{"formula": "Ti5Co6Cu", "sg": "#12", "case": "neutral cobalt vacancy (VCo) (13-fold site), 24-site supercell", "xc": "hybrid DFT (HSE06)", "mean density of states in a window of roughly ±0.4 eV centred on EF [states/eV per atom]": 0.379}
{"formula": "Mn3CoSi", "sg": "#198", "xc": "DFT (r2SCAN)", "mean density of states in a window of roughly ±0.4 eV centred on EF [states/eV per atom]": 0.527, "spin polarization near the Fermi level [%]": -10.47, "maximum spin magnetic moment on a single atom [μ_B]": 3.692}
{"formula": "La2ScPt4Al3", "sg": "#115", "case": "neutral platinum vacancy (VPt) (site 3 of 3), 30-site supercell", "xc": "DFT (PBEsol)", "mean density of states in a window of roughly ±0.4 eV centred on EF [states/eV per atom]": 0.777}
{"formula": "Y2Zn5Si", "sg": "#11", "xc": "DFT (PBEsol)", "mean density of states in a window of roughly ±0.4 eV centred on EF [states/eV per atom]": 0.364}
{"formula": "NbPd2Al", "sg": "#123", "xc": "hybrid DFT (HSE06)", "remark": "doubtful: the average over energy may be far from the value at the Fermi level itself, and can even change the other way", "mean density of states in a window of roughly ±0.4 eV centred on EF [states/eV per atom]": 0.485}
{"formula": "Ti2AlN", "sg": "#194", "case": "substitutional platinum impurity at the aluminum site (PtAl), dopant: Pt, 25%", "xc": "DFT (r2SCAN)", "mean density of states in a window of roughly ±0.4 eV centred on EF [states/eV per atom]": 0.462}
{"formula": "CaNb6Sn6", "sg": "#191", "case": "substitutional cadmium impurity at the tin site (CdSn) (site 1 of 3), 1 in every 12 substituted", "xc": "DFT (r2SCAN)", "mean density of states in a window of roughly ±0.4 eV centred on EF [states/eV per atom]": 0.578}
{"formula": "Co3Pd", "sg": "I4/mmm", "xc": "DFT (LDA)", "mean density of states in a window of roughly ±0.4 eV centred on EF [states/eV per atom]": 1.206, "spin polarization near the Fermi level [%]": -65.53, "maximum spin magnetic moment on a single atom [μ_B]": 1.699}